{"compound": "CsMnICl6", "space_group": "C2, #5", "method": "r²SCAN+U+rVV10", "formation energy [eV/atom]": -1.09}
{"compound": "C16H14O6", "space_group": "P-1, #2", "method": "r²SCAN+rVV10", "formation energy [eV/atom]": -0.30}